Computed values

one Kr atom on free-standing graphene with a six-atom hole (one ring), at the transition state for passing through by r2SCAN+rVV10 (remark: within the noise) => imaginary wavenumber along the reaction path (frozen sheet) 27 1/cm